First-principles data

When a neutral Ga atom on Al's site in AlN(000-1):H (75% H coverage of the top-layer atoms, lateral cell area 1.00 nm²) is calculated with rev-vdW-DF2//r2SCAN+rVV10 (remark: r2SCAN+rVV10 missed its lab check), the segregation energy, 6th atomic layer → 2nd atomic layer (negative = favourable) is -0.07 eV and the segregation energy from the sixth to the fourth atomic layer, negative if favourable is -0.01 eV. We ran r2SCAN+rVV10 on a neutral As atom on N's site in H-covered AlN(0001) surface (H on 75% of the outermost-layer atoms, 1.00 nm² cell) (remark: this method missed its lab check; includes a rearrangement of the surface) and found that its segregation energy from the sixth atomic layer to the second atomic layer (negative if favourable) is -3.06 eV and its segregation energy from the sixth atomic layer to the fourth atomic layer (negative if favourable) is -0.61 eV.